At the r²SCAN+D3(BJ)+SOC level, a neutral Pt-site vacancy in Zr<sub>2</sub>PtGa<sub>2</sub> (P4/mbm, tetragonal) (30-atom host supercell) shows a density of states N(E) averaged over approximately E<sub>F</sub> ± 0.4 eV of 0.454 states/eV per atom.
According to MS-PBEl, SnSTe (C2, monoclinic) has a density of states N(E) averaged over approximately E<sub>F</sub> ± 0.4 eV of 0.270 states/eV per atom.
At the DFT-r2SCAN level, a neutral Hf vacancy in HfTiSi (P31m) (27-atom cell) shows a density of states N(E) averaged over approximately E<sub>F</sub> ± 0.4 eV of 0.710 states/eV per atom.
According to r²SCAN+D3(BJ)-ATM, a neutral Ag-on-In antisite defect (next to 9 Ag and 3 In) in Ag<sub>5</sub>In<sub>4</sub> (P-1, triclinic) (36-atom host supercell) has a density of states N(E) averaged over approximately E<sub>F</sub> ± 0.4 eV of 0.316 states/eV per atom.
At the mBEEF level, a Ti-on-Zr substitution in ZrIrPdAl (F-43m, cubic) (1 out of 8) shows a density of states N(E) averaged over approximately E<sub>F</sub> ± 0.4 eV of 0.536 states/eV per atom.
According to DFT-PBEsol, a neutral B vacancy in HfFe2B2 (I4/mmm) (40-atom cell) has a density of states N(E) averaged over approximately E<sub>F</sub> ± 0.4 eV of 0.654 states/eV per atom, a near-E<sub>F</sub> spin polarization of 7.34 %, a net magnetic moment of the simulation cell (spin only) of 1.092 μB and a largest single-site spin moment (m<sub>max</sub>) of 1.581 μB.
According to DFT-r2SCAN, In3Se2 (R-3m) has a density of states N(E) averaged over approximately E<sub>F</sub> ± 0.4 eV of 0.252 states/eV per atom.
At the AM05 level, a W-on-Ta substitution (site 1 of 2) in ZrTa<sub>3</sub>C<sub>4</sub> (C2/m, monoclinic) (8.33% W doping) shows a density of states N(E) averaged over approximately E<sub>F</sub> ± 0.4 eV of 0.306 states/eV per atom.